{"formula": "Ba2Sm2Mn4O11", "sg": "No. 3", "xc": "r2SCAN", "E_form [eV/atom]": -2.8}
{"formula": "BeMn3O4", "sg": "No. 121", "xc": "HSE06", "calculated E_g [eV]": 2.4}
{"formula": "RbPbCl3", "sg": "I4mm", "xc": "an optimally tuned hybrid with spin-orbit coupling", "calculated E_g [eV]": 4.4}
{"formula": "HfTi3O5", "sg": "No. 8", "xc": "r2SCAN+U", "calculated direct band gap [eV]": 0.34}
{"formula": "Sr3YTiO6", "sg": "No. 167", "xc": "r2SCAN", "V/N [Å3/atom]": 14}
{"formula": "YMo2N5", "sg": "No. 90", "xc": "r2SCAN", "E_form [eV/atom]": -0.7}
{"formula": "La2AgTiO6", "sg": "No. 14", "xc": "HSE06", "V/N [Å3/atom]": 14}
{"formula": "MnCu4C2S2", "sg": "P-1", "xc": "r2SCAN+rVV10", "E_form [eV/atom]": -0.2}
{"formula": "Co2ZnSi", "sg": "No. 187", "xc": "r2SCAN", "E_form [eV/atom]": -0.1}
{"formula": "WMo2O7", "sg": "No. 127", "xc": "r2SCAN+rVV10", "remark": "the magnetic order is undecided", "largest atom-resolved magnetic moment [μB]": 0.40, "spontaneous magnetization [T]": 0.05, "absolute DOS spin polarization at E_F [%]": 15, "energetic preference for ferromagnetism over the lowest-lying alternative ordering [meV per magnetic atom]": -18}
{"formula": "Cs4Mg3F10", "sg": "No. 64", "xc": "r2SCAN", "shear elastic modulus [GPa]": 19, "Young's modulus (Y) [GPa]": 48}
{"formula": "ordered Zr0.5Ti0.5Mn2", "sg": "No. 216", "case": "no spin", "xc": "r2SCAN", "E_form [eV/atom]": 0.1}
{"formula": "MgCr(CO3)2", "sg": "No. 5", "xc": "r2SCAN+U+rVV10", "V/N [Å3/atom]": 10}
{"formula": "Fe2Ti4N3", "sg": "P4/mmm", "xc": "PBEsol", "volumetric mass density [g/cm3]": 6.27, "energy relative to competing phases [meV/atom]": 19, "DOS at E_F [per eV per atom]": 0.24}
{"formula": "Mn6Ga2Ge", "sg": "No. 12", "xc": "r2SCAN", "largest atom-resolved magnetic moment [μB]": 3.63, "spontaneous magnetization [T]": 0.00, "absolute DOS spin polarization at E_F [%]": 0.00, "energetic preference for ferromagnetism over the lowest-lying alternative ordering [meV per magnetic atom]": -113}
{"formula": "Fe3Al2", "sg": "I41/amd", "xc": "r2SCAN", "largest atom-resolved magnetic moment [μB]": 2.71, "spontaneous magnetization [T]": 0.00, "absolute DOS spin polarization at E_F [%]": 0.00, "energetic preference for ferromagnetism over the lowest-lying alternative ordering [meV per magnetic atom]": -6.9}